Computed values

Within HSE06, Bi<sub>2</sub>AlGaO<sub>6</sub> (space group Pcc2, #27) (remark: doubtful: it includes the strain energy of another functional's geometry) is found to have a mixing energy relative to BiGaO<sub>3</sub> and BiAlO<sub>3</sub> in the Pcca structure of 2.082 meV atom⁻¹.